First-principles data

* interface of ZnO with Zn0.8125Cd0.1875O, pseudomorphic on Mg0.3125Zn0.6875O(0001): HSE06 + SOC conduction-band offset (second layer minus the first layer) -0.458 eV, calculated bandgap of the first layer 2.472 eV, calculated bandgap of the second layer 1.916 eV
* interface of Al0.9375Ga0.0625As0.875P0.125 with Ga0.25In0.75P, pseudomorphic on Al0.125Ga0.875As(001): HSE06 + SOC conduction-band offset (second layer minus the first layer) -0.187 eV, valence-band offset (first layer minus the second layer) -0.161 eV, calculated bandgap of the first layer 1.961 eV, calculated bandgap of the second layer 1.613 eV
* interface of Ga0.3125Al0.6875N with AlN, pseudomorphic on AlN(0001): HSE06 + SOC conduction-band offset (second layer minus the first layer) 0.560 eV, calculated bandgap of the first layer 4.797 eV, calculated bandgap of the second layer 5.636 eV
* interface of InSb0.125As0.875 with GaSb, pseudomorphic on GaSb(001): HSE06 + SOC conduction-band offset (second layer minus the first layer) 0.869 eV, valence-band offset (first layer minus the second layer) -0.415 eV, calculated bandgap of the first layer 0.135 eV, calculated bandgap of the second layer 0.589 eV